compound  space group  case  method  remark  result
Ta(NH2)I3* → Ta(HI)(NH)I2* on the N-terminated ε-TaN(10-11) surface  -  -  harmonic transition-state theory on rev-vdW-DF2  this method missed its lab check on barriers; the barrier may be far too high, as the path may not begin at the reactant's lowest pose; only an estimate, as no saddle converged  base-10 logarithm of the forward reaction rate constant in s⁻¹ at 200 °C -2.9; base-10 logarithm of the forward reaction rate constant in s⁻¹ at 300 °C 0.0; base-10 logarithm of the forward reaction rate constant in s⁻¹ at 400 °C 2.1; log10 of the reverse rate constant in s⁻¹ at 300 °C 10.8
cubic W  Im-3m, cubic  free-standing [100] nanowire (d = 1.01 nm), 16 atoms per period  DFT-r2SCAN  -  N(EF) 0.926 states/(eV atom)
Pb-doped Si (Fd-3m, 3.12 at.% substitutional Pb, 1.5×10²¹ cm⁻³)  -  periodic array of neutral dopants, at the undoped r2SCAN lattice, no spin-orbit coupling  TASK on r²SCAN geometries  not checked against measurements  no. of free carriers per dopant (host conduction or valence band) 0.00
dissociative attachment process e + AlHI2 → I⁻ + AlHI in the gas phase  -  -  r²SCAN-D4//ωB97X-D3(BJ)  not checked against measurements  minimum energy thermochemically required for the reaction at 0 K 0.39 eV
[Zn(C2H4NO2)2(H2O)2] (solvent: water)  -  octahedral, singlet, ligand bound by 2 amine N and 2 carboxyl O; ligand, in any protonation state: glycinate  ωB97M-V/SMD//B3LYP-D4 with no outer waters  -  q_IAO(Zn) 1.53 e; mean intrinsic atomic orbital charge per glycinate ligand -0.82 e; average intrinsic atomic orbital (IAO) charge per coordinated water molecule 0.05 e; max q_IAO(H) 0.427 e
Ru(0001) (clean surface)  -  tetrakis(tert-butoxo)hafnium adsorbed on a full inhibitor layer of aniline (bound by aniline → C6H6N* + ½ H2; 1.9 per nm²), less one molecule per cell,, surface cell area 1.57 nm²  transition-state theory on r²SCAN+rVV10  not checked against measurements; with estimated vibrations  Arrhenius desorption activation energy of the intact molecule at 250 °C 1.88 eV; log₁₀ of the Arrhenius prefactor for desorption of the intact molecule, in s⁻¹, at 250 °C 22.1; log10 k_des (k_des in s⁻¹) for desorption of the intact molecule at 150 °C -0.3; log10 k_des (k_des in s⁻¹) for desorption of the intact molecule at 250 °C 4.0; log10 k_des (k_des in s⁻¹) for desorption of the intact molecule at 350 °C 6.9
InGaZnO4 (amorphous)  -  In atom (with a share of the trapped electrons; neighbours O at 2.18, 2.32 and 2.46 Å; nearest metal Zn at 3.08 Å; 2.35 Å from the defect) at an O vacancy holding two H (charge 0; as one H on metal and a hydroxyl; the missing O was bonded to 3 In; nearest metals In at 2.0 Å, In at 2.1 Å, In at 2.3 Å, Zn at 3.0 Å and Zn at 3.2 Å)  LAK ΔSCF on r²SCAN geometries  not checked against measurements; a learned potential made the glass; it may ionize in a larger cell; includes a lasting rearrangement of the glass  In 3d chemical shift in binding energy, referenced to the average of all In sites in the defect-free film -0.85 eV
H adatom on Si-precovered tetragonal MoSi2(112) (Si termination plus 4.8 Si adatoms/nm²)  -  supercell area of 1.24 nm²  rev-vdW-DF2  -  q_ads (Bader) -0.62 e; ΔΦ_ads 0.00 eV; highest-frequency harmonic mode of the adsorbate 2000 cm^-1
bare wurtzite ZnO(10-10)  -  ordered monolayer of the thiol C12H26S (R-SH → RS* + H*, R = dodecyl, H* on a surface anion), surface density 2.98 molecules per nm², 1 in each cell  r²SCAN+rVV10 on rev-vdW-DF2 geometries  this kind of calculation missed its lab check; such changes were mostly too negative  work function shift relative to the uncoated surface, from the vacuum potential step in the absence of band bending -1.14 eV
clean (-111) face of ZrO2 in the monoclinic phase  -  C atom (in C2H6N; bonded to 3 H and N; one of 2 alike) of the adsorbed product of the step Hf(NMe2)4 → Hf(NMe2)3* + NMe2*, θ = 0.75 nm⁻²  r²SCAN on r²SCAN+rVV10 geometries  the product may have lower forms  ground-state partial charge on C from Bader analysis 0.41 e; final-state partial charge on C from Bader analysis, including the charge of the core hole -0.75 e; Bader electrons gained by the adsorbate upon core-hole creation (overestimates the charge transfer) 0.21; initial-state C 1s CLS range over like atoms (max − min) 0.31 eV
Ga2O3 (amorphous)  -  Ga atom (bonded to 5 O; 3.96 Å from the defect) at an O vacancy (charge 0; the missing O was bonded to 3 Ga; nearest metals Ga at 1.4 Å, Ga at 1.5 Å, Ga at 2.3 Å, Ga at 3.2 Å and Ga at 3.6 Å)  HSE06 on r²SCAN geometries  such values missed their lab check; a learned potential made the glass  NQCC C_Q for Ga-71 26.7 MHz
hexagonal WC  P-6m2, hexagonal  free-standing [0001] nanowire (d = 0.61 nm), periodic W4C4 cell of 8 atoms, current parallel to the wire, at 300 K  PBEsol + non-self-consistent spin-orbit coupling on rescaled r²SCAN geometries  not checked against measurements; partly reconstructed from the ideal cut; functionals differ widely on its moments; run without spin, though it may be magnetic  ballistic quantum conductance at ΔEF = -0.2 eV 3.04 G₀; ballistic quantum conductance at ΔEF = -0.1 eV 3.20 G₀; ballistic quantum conductance at ΔEF = +0.1 eV 4.44 G₀; ballistic quantum conductance at ΔEF = +0.2 eV 5.58 G₀
monoclinic ZrHfO4  Pc, monoclinic  Si-on-Hf substitution, polar orthorhombic phase, alternating Hf and Zr (001) layers, charge state 0, C1 symmetry  HSE06 at r²SCAN's lattice  the structure may be metastable in r2SCAN  interatomic distance d_Si–O from the defect Si, averaged over 3 adjacent O atoms 1.625 Å
nucleophilic cleavage of the Si–Cl bond in Si(SiH3)3–Cl (a cluster model for Si following a halogen etch) by the F⁻ anion in aqueous media  -  no further explicit waters, etchant at 1 mol/L, direct path with no adduct  DLPNO-CCSD(T)/CBS//B3LYP-D4 plus ωB97M-V/SMD solvation  this method missed its lab check; no saddle was found, so a constrained structure stands in for it; with so few waters the separated reactants lie too high, so the etchant seems too reactive  activation free energy with respect to the isolated reactants at 25 °C (Si–F formation with Si–Cl scission) 21.9 kJ mol⁻¹
cubic TaC  Fm-3m, cubic  bound H–vacancy pair, with the vacancy on the Ta site,, Ta vacancy creation plus H insertion beside 1 C, chemical potentials set by H2 gas and pure tantalum  DFT-r2SCAN  not checked against measurements  dissolution energy neglecting zero-point vibrations 3.69 eV; dissolution energy including zero-point vibrational energy 3.81 eV
bare Cu(111) slab  -  Cl atom (bonded to Al, and to Cu of the surface; one of 2 alike) of intact adsorbed AlCl3, θ = 1.14 nm⁻²  RPBE ΔSCF on r²SCAN+rVV10 geometries  not checked against measurements  Cl 2p3/2 core-level shift (CLS) from Cl bound to Al in gas-phase AlCl3 after conversion to the vacuum scale by adding the adsorbate-free surface's work function -3.17 eV